Computed values

compound	system	method	remark	result
the 180° domain wall on (010) in polar orthorhombic (Pca21) Hf0.750Zr0.250O2	with the tetragonal pattern reversed and the polar layers in register, which is locally Pbca, one random arrangement of 168 sites	HSE06 on r²SCAN+rVV10 geometries	not checked against measurements	DW energy -17 mJ/m²
(10-10) 180° domain wall in wurtzite Al0.741Zn0.130Ti0.130N	the zigzag inversion boundary IDB*, one random arrangement of 216 sites	r²SCAN on r²SCAN+rVV10 geometries	not checked against measurements	DW energy 189 mJ/m²; mean energy barrier for one-step propagation of a planar domain wall 387 mJ/m²